First-principles data

r2SCAN run on Cu1 Mg1 Sn1 in F4̄3m, cubic, at the r2SCAN equilibrium geometry finished: ρλ at constant λ = 10.7 ×10⁻¹⁶ Ω m²
optB88-vdW//rev-vdW-DF2 run on AlH(CH₃)₂F on the Al-terminated (100) surface of RuAl precovered with 13.0 F/nm², periodic surface cell of 1.07 square nanometres (remark: the same calculation in rev-vdW-DF2 missed its lab check on clean surfaces; the surface itself rearranges; the layer rearranges into a higher form than its reference, and a lower one may exist) finished: formation energy referenced to solid Al and gas-phase CH₄, HF and H₂ = -0.90 eV
r2SCAN run on polar orthorhombic (space group No. 29) ZrO₂ with Ge on 3.12% of cation sites and uncompensated V_O on 3.12% of the O sublattice, stress-free, single Zr₃₁GeO₆₂ special quasirandom structure, collective polarization reversal through the nonpolar tetragonal intermediate (remark: the same calculation in r2SCAN+rVV10 missed its lab check; real films switch at far lower fields) finished: homogeneous-switching coercive field from the path's steepest slope, forward = 8.1 MV/cm, ideal coercive field from the steepest point of the switching energy profile, backward = 4.9 MV/cm
rev-vdW-DF2 run on the reaction Ti(N(CH3)2)2Cl2* + H* → Ti(N(CH3)2)2Cl* + HCl* on Si-terminated C54-TiSi2(111) (remark: this method missed its lab check) finished: transition-state energy relative to the separately adsorbed reactants = 1.86 eV
harmonic transition-state theory on RPBE//rev-vdW-DF2 run on adsorbed acetylacetonate decomposing to CH₃CCHC(CH₃)O* + O* on an Al/Ir-terminated IrAl(110) slab, acac: acetylacetonate finished: log10 kf(200 °C) in s⁻¹ = 8.7, log10 kf(300 °C) in s⁻¹ = 9.4, log10 kf(400 °C) in s⁻¹ = 9.9, log10 of the reverse rate constant in s⁻¹ at 300 °C, per site at unit coverages = 5.9
HISS run on O monovacancy next to 2 Al substituted for 2 Hf near the interface of amorphous InGaZn₄O₇ capped with amorphous HfO₂, within non-crystalline HfO₂, 0.2 Å from interface no. 1 (remark: one site in one model; shallow levels aren't counted; includes a wider rearrangement of the stack) finished: Fermi-level-independent charge state in the band gap of amorphous InGaZn₄O₇ = 0.00 e
ωB97X-D3(BJ) run on gas-phase formation of Pt(CH₂CHCH₂)(CH₃O) and CH₃CHCH₂ from Pt(CH₂CHCH₂)₂ and CH₃OH by protonolysis finished: length of the newly formed H–C bond in the second product = 1.10 angstrom, BO_Mayer(H–C) of the new bond in product 2 = 0.96
r²SCAN+rVV10 run on atomic H adsorbed on amorphous SiO2 with 4.1 OH per nm², coverage 0.69 per nm² (remark: this method missed its lab check; one small patch, and a learned potential made the glass; the surface is metastable, as it has a lower form) finished: adsorption energy E_ads (negative = exothermic) = -0.11 eV, E_ads (vs. ½ H₂) = 2.23 eV
r²SCAN ΔSCF on r²SCAN+rVV10 geometries run on Ru(0001)-(2×2) with 0.25 ML of O in hcp sites, S atom (in SH; bonded to H, and to 3 Ru of the surface) of the adsorbed product of the step H2S → SH* + H* (H2S dissociates at a bond to H), adsorbed at a surface density of 0.99 × 10¹⁴ per cm² (remark: the product may have lower forms) finished: S 2p3/2 core-level binding energy relative to EF (calibrated against one experimental peak) = 162.48 eV
HSE06 on r²SCAN+rVV10 geometries run on vacancy-compensated Ca-doped Pca2₁ Hf₀.₅Zr₀.₅O₂, Ca on 3.12% of cation sites and vacancies on 1.56% of O sites, in-plane lattice fixed to the polar phase's (001) plane at -3% biaxial strain, most stable orientation of this phase, one Zr₁₆Hf₁₅CaO₆₃ special quasirandom structure (remark: not checked against measurements) finished: ΔE_HOMO relative to the polar Pca2_1 film, aligned at the anions = -0.12 eV, conduction band minimum relative to that of the polar Pca21 film (aligned at the anions) = -0.12 eV
RPBE//r²SCAN+rVV10 run on fluorinated (1̄11) surface of monoclinic ZrO₂ with 18.0 F atoms per nm², reaction Zr(hfac)4* → Zr vacancy + Zr(hfac)4(g) at a top Zr atom (originally bonded to already come out onto the surface, 6.4 Å from its site, and has 6 F), surface: rebuilt, cell area: 1.33 nm² (remark: not checked against measurements; crowded by its periodic images; the surface has many rebuilt forms, and lower ones may exist; the surface is metastable, as it has a lower form) finished: E_des of the etch product = -2.92 eV
r2SCAN run on a-In–Ga–Zn–O with cation ratio In:Ga:Zn = 2:1:2, In atom (neighbours O at 2.05, 2.19, 2.21, 2.31 and 2.49 Å; H at 1.84 Å; nearest metal In at 2.94 Å; 1.84 Å from the defect) at an O vacancy holding one H (charge -1; as H on metal; the missing O was bonded to 2 In and 2 Zn; nearest metals In at 2.2 Å, In at 2.2 Å, Zn at 2.5 Å, Zn at 2.9 Å and Zn at 3.0 Å) (remark: not checked against measurements; a learned potential made the glass; it may ionize in a larger cell; metals trap two of the electrons, and in HSE06 such forms are almost never as stable as charge +1; includes a lasting rearrangement of the glass; without the cell's charged background, about 0.2 eV higher per unit of positive charge; with the core hole its sign may differ) finished: initial-state In 1s core-level shift (CLS) from the mean In binding energy in the defect-free film = -0.04 eV, defect-induced initial-state shift in the In 1s binding energy of the same atom = -0.31 eV
r2SCAN run on amorphous InGaZnO4 of low density (5.24 g/cm³), O atom (bonded to 3 In; 3.32 Å from the defect) at an O vacancy (charge 0; the missing O was bonded to 1 In and 2 Zn; nearest metals Zn at 1.6 Å, In at 1.8 Å, Zn at 2.1 Å, Zn at 3.8 Å and In at 4.0 Å) (remark: such values missed their lab check; a learned potential made the glass) finished: NQCC C_Q for ¹⁷O = 4.36 MHz, quadrupolar asymmetry = 0.56
LDA on r²SCAN+rVV10 geometries run on free-standing ZrO₂ slab (parent phase: non-polar orthorhombic Pbcn, orientation: (100), cation layers: 5), hkl relative to a 5.0 Å × 5.6 Å × 5.2 Å cell, unpassivated (remark: not checked against measurements) finished: energy of the parent bulk crystal relative to the bulk monoclinic (P21/c) phase = 198.1 meV per cation
PBEsol run on antipolar HfO₂ (orthorhombic, Pbca, No. 61) with site occupancies of 6.25% La (cation) and 3.12% F (anion), fully relaxed, single Hf₃₀La₂O₆₂F₂ SQS (remark: not checked against measurements) finished: E − E_Pca2_1 = -10.1 meV per formula unit
HSE06 run on interstitial hydrogen in amorphous gallium zinc oxide (Ga:Zn = 5:1), simulation cell of 174 atoms, sample ID 7, Fermi level at the conduction band bottom, energies vs. ½H₂ (remark: a learned potential made the glass; the activation energy is too high, to judge by measurements) finished: formation plus migration energy for long-range diffusion, from the lowest-energy site, charge state +1 = 1.10 eV
binary-encounter-Bethe (BEB) theory on Hartree-Fock orbitals with an ωB97M-V threshold run on gaseous SiH3(OCH2CF3), name: (2,2,2-trifluoroethoxy)silane (remark: not checked against measurements) finished: total electron-impact ionization cross section at 100 eV = 11.1 Å², total electron-impact ionization cross section at 200 eV = 9.69 Å², total electron-impact ionization cross section at 500 eV = 6.14 Å², total electron-impact ionization cross section at 1000 eV = 3.84 Å²
ωB97M-V/SMD//B3LYP-D4 run on first transition state in the aqueous cleavage of the Si-B bond of SiH2(OH)-BH3⁻ (a cluster model of boron-doped silicon) by OH⁻, 3 further explicit waters, etchant at 1 mol/L, direct path with no adduct; at this point: H transfer (remark: continuum solvation is poor at so high a charge) finished: Wiberg bond index of the Si–B bond to the leaving group = 0.87, charge of the central Si in Knizia's intrinsic atomic orbital scheme = 1.01 e, intrinsic atomic orbital (IAO) charge of the departing boron = -0.64 e
r²SCAN ΔSCF on r²SCAN+rVV10 geometries run on pristine α-Al₂O₃(0001), N atom (bonded to 2 C and Zr, and to Al of the surface; one of 3 alike) of intact adsorbed Zr(NMe2)4, adsorbed at a surface density of 0.73 × 10¹⁴ per cm² (remark: not checked against measurements) finished: change in N 1s binding energy from that of N bonded to 2 C and Zr in tetrakis(dimethylamino)zirconium vapour = 0.79 eV, ΔE_initial(N 1s) relative to N bonded to 2 C and Zr in Zr(NMe₂)₄(g) = 1.41 eV, final-state (screening) part of the N 1s shift (relative to N bonded to 2 C and Zr in gaseous Zr(NMe2)4) = -0.62 eV
r²SCAN with spin–orbit coupling + Boltzmann transport with a constant mean free path run on Mo1 Pt2 in Immm, orthorhombic, r2SCAN-relaxed structure, a < b < c (remark: the same calculation in r2SCAN missed its lab check; the lattice has imaginary phonons at 295 K in one or more functionals; so anisotropic that a polycrystal's value can lie far from the mean) finished: weak-field ordinary Hall coefficient at 295 K with the magnetic field along the a axis = 1.52 ×10⁻¹⁰ m³/C, ordinary RH (B ∥ b, B → 0, 295 K) = 0.625 ×10⁻¹⁰ m³/C, normal Hall coefficient at 295 K in a weak magnetic field parallel to c (negative for n-type conduction) = 1.26 ×10⁻¹⁰ m³/C, ordinary RH at 295 K (low-field limit, directional average, negative if electron-like) = 1.14 ×10⁻¹⁰ m³/C
HSE06 run on wurtzite GaN in P6₃mc, hexagonal, interstitial Ti (Tiᵢ), charge +1, spin 3/2, about C3v symmetry, nucleus: Ga with 4 N at 1.92 to 1.95 Å, 4.08 Å from the atom with the most spin, mean of 3 alike (remark: the ground state is unsure) finished: ⁶⁹Ga quadrupole coupling constant = 2.41 MHz, η_EFG = 0.63, Voronoi spin population of the atom = 0.008 electrons, spin-up minus spin-down s occupation in the atom's PAW sphere = -0.001 electrons, l = 1 component of the spin population in the atom's PAW sphere = -0.001 electrons, d contribution to the site's PAW-sphere spin magnetisation = 0.004 electrons
r2SCAN run on InP (F-43m) with Se replacing 1.56% of the P atoms (3.1×10²⁰ cm⁻³), neutral impurity centers of point symmetry -43m, periodically repeated, lattice vectors from the r2SCAN+rVV10 pristine crystal (remark: not checked against measurements) finished: ⟨dNN⟩ around Se = 2.713 angstrom, displacement of the Se atom from its ideal lattice site = 0.00 angstrom, avg. NN bond length of the replaced host atom (undoped) = 2.549 angstrom
HSE06 run on 4H-SiC in P6₃mc, hexagonal, P–vacancy defect pair (PSi–VSi), 4H polytype, charge -1, spin 1, on the hexagonal site of Si and the quasi-cubic site of Si, about Cs symmetry, nucleus: Si with 4 C at 1.83 to 1.92 Å, 1.83 Å from the atom with the most spin, mean of 2 alike (remark: the isotropic part lacks core polarization) finished: isotropic hyperfine constant a(²⁹Si) = 12.3 MHz, A_dip(²⁹Si) (A∥ = A_iso + 2A_dip) = -0.78 MHz
r²SCAN-D4//ωB97X-D3(BJ) run on the gas-phase dissociative ionization e⁻ + HfCl3(OMe) → HfCl2(OMe) + Cl⁺ + 2 e⁻ (remark: not checked against measurements) finished: thermodynamic threshold (T = 0 K) = 18.32 eV